First-principles data

thorium dodecaboride (space group Fm3̄m) by GGA-PBEsol -> bulk modulus B_0 238 GPa
SrInBi (space group P4/nmm) by r²SCAN+rVV10 -> shear modulus 12 GPa, modulus of elasticity 31 GPa
SrAl2Sb2O7 (space group R-3) by HSE -> theoretical VBM–CBM gap 4.44 eV
TlAlSe₂(110) (space group I4/mcm) by r²SCAN -> γ_surf 0.12 J/m²
GdNiBi (space group F-43m) by GGA-PBEsol -> theoretical minimum vertical gap between the valence and conduction bands 0.54 eV
AgIn₃P₂Te₂(001) (space group P4̄m2) by r²SCAN+rVV10 -> IP 5.41 eV
lanthanum nickel carbide (space group Amm2) by r²SCAN -> E_f -0.34 eV per atom
InSb₂Se (space group P4/mmm) by GGA-PBEsol -> shear modulus 23 GPa, modulus of elasticity 62 GPa
Ag₂GaBS₄(121) (space group I4̄) by r²SCAN+rVV10 -> γ_surf 0.69 J/m²
Mg₂Ag₅Ga₃ (space group P4/mmm) by r²SCAN -> V/N 17.4 Å3/atom
V₂PtC (space group P6₃/mmc) by r²SCAN -> shear modulus 128 GPa, modulus of elasticity 330 GPa
ordered InAs₀.₅P₀.₅ (space group P4̄m2) by HSE -> theoretical minimum vertical gap between the valence and conduction bands 0.83 eV, theoretical SOC-corrected band gap 0.74 eV, density 5.15 g/cm^3, energy relative to the most stable decomposition products 7 meV per atom
Tm₂Te₅(010) (space group Cmcm) by r²SCAN+rVV10 -> γ_surf 0.19 J/m²
Li₂Cd₃Cl₈ (space group C2/m) by r²SCAN+rVV10 -> V/N 23.2 Å3/atom
Li₄C₃ (space group C2/m) by r²SCAN -> bulk modulus B_0 63 GPa
Tl₃V₅O₁₄ (space group P31m) by a search for hops corrected in HSE06 (with a learned potential, which alone relaxed some or all structures) (remark: here with no correction for the supercell's size) -> E_m (Cu_i, lowest-barrier path, HSE06) 0.682 eV